DFT results

We ran r2SCAN+D3(BJ) on Hf4ZrSSe9 (space group Cm, no. 8) and found that its mean atomic volume is 25 Å3/atom.

When CoPdSi2 (space group P4mm, no. 99) is calculated with MACE-MPA-0 (machine-learned potential), the mean atomic volume is 13 Å3/atom.